| compound | space group | functional | result |
|---|---|---|---|
| trigonal Sc2Cr3S12 | P321 | r2SCAN meta-GGA | gain of a spin spiral over the lowest collinear order 0.0 meV per magnetic atom; twist of the spin spiral 0 ° per nm; angle from collinear of the spiral's nearest spins that turn 0.00 ° |
| rhombohedral Mn3CoIr24 | R-3m | r2SCAN meta-GGA | gain of a spin spiral over the lowest collinear order 0.0 meV per magnetic atom; twist of the spin spiral 0 ° per nm; angle from collinear of the spiral's nearest spins that turn 0.00 ° |
| monoclinic MgNiFeGaO5 | Cm | r2SCAN+U | gain of a spin spiral over the lowest collinear order 12.0 meV per magnetic atom |
| monoclinic Zn2CoMnO4 | Pm | r2SCAN+U | gain of a spin spiral over the lowest collinear order 7.3 meV per magnetic atom; twist of the spin spiral 334 ° per nm; period of the spin spiral 11 Å; angle from collinear of the spiral's nearest spins that turn 70 ° |
| Th2Mn3Co | P63/mmc | r2SCAN meta-GGA | gain of a spin spiral over the lowest collinear order 0.0 meV per magnetic atom; twist of the spin spiral 0 ° per nm; angle from collinear of the spiral's nearest spins that turn 0.00 ° |
| triclinic Nb4VO12 | P1 | r2SCAN+U | gain of a spin spiral over the lowest collinear order 0.0 meV per magnetic atom; angle from collinear of the spiral's nearest spins that turn 0.00 °; twist of the spin spiral 0 ° per nm |
| monoclinic LiCuMgCrO4 | Cm | r2SCAN+U | gain of a spin spiral over the lowest collinear order 0.0 meV per magnetic atom; twist of the spin spiral 0 ° per nm; angle from collinear of the spiral's nearest spins that turn 0.00 ° |
| trigonal Ba6Ni3Sc2IrO18 | P3m1 | r2SCAN+U | gain of a spin spiral over the lowest collinear order 2.4 meV per magnetic atom; period of the spin spiral 9 Å; angle from collinear of the spiral's nearest spins that turn 60 °; twist of the spin spiral 420 ° per nm |
| rhombohedral NaFe4In2SbO12 | R3 | r2SCAN+U | gain of a spin spiral over the lowest collinear order 0.0 meV per magnetic atom; angle from collinear of the spiral's nearest spins that turn 0.00 °; twist of the spin spiral 0 ° per nm |
| triclinic Sr3LaMo3O12 | P-1 | r2SCAN+U | gain of a spin spiral over the lowest collinear order 1.9 meV per magnetic atom; twist of the spin spiral 189 ° per nm; period of the spin spiral 19 Å; angle from collinear of the spiral's nearest spins that turn 73 ° |
| trigonal ZnNiFeGaO5 | P3m1 | r2SCAN+U | gain of a spin spiral over the lowest collinear order 9.3 meV per magnetic atom; twist of the spin spiral 764 ° per nm; period of the spin spiral 5 Å; angle from collinear of the spiral's nearest spins that turn 60 ° |
| trigonal Bi2MnO6 | P312 | r2SCAN meta-GGA | gain of a spin spiral over the lowest collinear order 1.8 meV per magnetic atom; twist of the spin spiral 562 ° per nm; period of the spin spiral 6 Å; angle from collinear of the spiral's nearest spins that turn 17 ° |
| Y2Mn2O7 | Fd-3m | r2SCAN meta-GGA | gain of a spin spiral over the lowest collinear order 0.0 meV per magnetic atom; twist of the spin spiral 0 ° per nm; angle from collinear of the spiral's nearest spins that turn 0.00 ° |
| trigonal Li10MnVO7 | P3m1 | r2SCAN+U | gain of a spin spiral over the lowest collinear order 4.1 meV per magnetic atom; twist of the spin spiral 755 ° per nm; period of the spin spiral 5 Å; angle from collinear of the spiral's nearest spins that turn 60 ° |
| monoclinic Ag4CdFe2HfO8 | C2/m | r2SCAN meta-GGA | gain of a spin spiral over the lowest collinear order 2.0 meV per magnetic atom; twist of the spin spiral 323 ° per nm; period of the spin spiral 11 Å; angle from collinear of the spiral's nearest spins that turn 78 ° |
| YMnCo2B2 | P6/mmm | r2SCAN meta-GGA | gain of a spin spiral over the lowest collinear order 0.0 meV per magnetic atom; twist of the spin spiral 0 ° per nm; angle from collinear of the spiral's nearest spins that turn 0.00 ° |